First-principles data

formula & space group & system & theory & meta-GGA (r2SCAN) adsorption energy for *F [eV] \\
\hline
Ti$_{5}$V$_{7}$Ge$_{8}$C$_{8}$(0001) slab & No. 164 & slab: large & r²SCAN & -0.58 \\